First-principles data

Co4Mn3NiB4 (Amm2)
functional: DFT-r2SCAN
remark: doubtful
average nearest-neighbor distance around Mn (CN = 15): 2.490 Å